First-principles data

## Y₂CH₂ (112̄0) surface [P3̄m1], 7.3 Å thin film
revPBE results
remark: doubtful: it includes the strain energy of another functional's geometry
surface energy per unit area: 1.4 J m⁻²

## RhRu [C2/m]
rev-vdW-DF2 results
theoretical E_g: 0.0 eV

## Mg₄Se₉Ta₂ [P3̄c1], V_Mg[0] (site 1 of 2), supercell size: 30 atoms
DFT-PBEsol results
mean radial displacement of the defect's first coordination shell (positive outward): -0.003 Å
maximum atomic displacement in the host lattice: 0.164 Å

## Cd₂HgSeTe₂ [P3m1], Zn_Cd (next to 1 Se and 3 Te), site fraction 1/8
DFT-HSE06 results
theoretical largest energy gap near the Fermi level: 0.427 eV
theoretical ε(lowest unoccupied) − ε(highest occupied): 0.427 eV

## rock-salt lead(II) sulfide, Sᵢ[0], supercell size: 32 atoms
HSE06@PBE results
theoretical largest energy gap near the Fermi level: 0.540 eV
theoretical ε(lowest unoccupied) − ε(highest occupied): 0.540 eV
measured: undoped PbS (Fm-3m): band gap = 0.4 eV (298 K)

## Be₅O₄S [R3m], V_Be[0] (site 1 of 5), 40-atom simulation cell, with respect to the elemental phases
DFT (LDA) results
remark: doubtful: it includes the strain energy of another functional's geometry
formation energy: 4.2 eV

## NiAs, (10-10) film, about 9 Å thick
DFT-PBEsol results
work function φ: 4.9 eV

## CdGaInO₄ [Imma], V_In[0], supercell size: 28 atoms
DFT-PBEsol results
net μ_spin per cell: 3 μB
max. atomic spin moment m_s: 0.427 μB